Simulation summary

scalar-relativistic LDA run on free pair of neutral calcium and platinum atoms, ΔE = E_pair − ΣE_atom, lowest electronic state identified (remark: not checked against measurements) finished: interaction energy at a separation of 0.7 Å = 666.9 eV, interaction energy at a separation of 0.8 Å = 388.0 eV, interaction energy at a separation of 0.9 Å = 231.0 eV
LAK on r2SCAN geometries run on amorphous multicomponent oxide with In, Ga and Zn cations in a mole ratio of 2:3:1, In atom (bonded to 6 O at 2.04 to 2.33 Å), undefected host, quenched structure no. 1 (remark: such values missed their lab check, which had only other elements; a learned potential made the glass; the sign means little, as η is near 1) finished: ¹¹⁵In quadrupolar coupling constant C_Q = -162 MHz